DFT results

Calculations on Ba3Sc4O9 (R-3m) with r2SCAN meta-GGA yield an average electron effective mass of 2.10 m_0.
With r2SCAN+rVV10, we obtain for Cs2Li2HfPo4 (C222) an average electron effective mass of 1.00 m_0.
With r2SCAN+rVV10, we obtain for Cs2TlInCl4 (P2/m) an average electron effective mass of 0.53 m_0.
With r2SCAN meta-GGA, we obtain for LiTlSeO4 (P63) an average electron effective mass of 0.97 m_0.
With r2SCAN+rVV10, we obtain for Fr3Cd2Cl7 (I4/mmm) an average electron effective mass of 0.47 m_0.
Calculations on AsHS2 (Pna21) with r2SCAN+rVV10 yield an average electron effective mass of 1.40 m_0.
With r2SCAN meta-GGA, we obtain for β-RbSmMo2O8 an average electron effective mass of 3.30 m_0.
Calculations on K2Rh2NpSe6 (C2/m) with r2SCAN+rVV10 yield an average electron effective mass of 2.20 m_0.
Calculations on MgAu2F8 (P21/c) with r2SCAN meta-GGA yield an average electron effective mass of 2.10 m_0.
With r2SCAN+U, we obtain for SrCo2V2O8 (I41cd) an average electron effective mass of 8.60 m_0.
Calculations on Cd2MnS3 (Cm) with r2SCAN meta-GGA yield an average electron effective mass of 0.25 m_0.
Calculations on BaNi(PO4)2 (P-3) with r2SCAN+U yield an average electron effective mass of 15.00 m_0.
Calculations on LiMnGe2O6 (C2/c) with r2SCAN+U yield an average electron effective mass of 1.30 m_0.
Calculations on LiAg2RhBr6 (R3) with r2SCAN+rVV10 yield an average electron effective mass of 3.40 m_0.
With r2SCAN meta-GGA, we obtain for Tb2GeB2O8 (Pbcn) an average electron effective mass of 0.70 m_0.
With r2SCAN+rVV10, we obtain for C6H8KN5O2 (C2/c) an average electron effective mass of 9.70 m_0.